Computed values

Compound & Space group & System & Functional & Work function Φ [eV] \\
\hline
SrCa₂Au & Pnma & (010) face, 9.9 Å slab & r2SCAN & 2.70 \\